{"formula": "Pt5S4", "sg": "P21/c", "case": "(10-3) surface", "xc": "r2SCAN+rVV10", "work function [eV]": 5.44}
{"formula": "ScTi4N6", "sg": "C2/m, #12", "xc": "r²SCAN", "bulk modulus [GPa]": 229}